* SnCuInAg [Pm], biaxial ε_∥ = -1.2%, (001) plane: LDA calculated bandgap energy 0.0 eV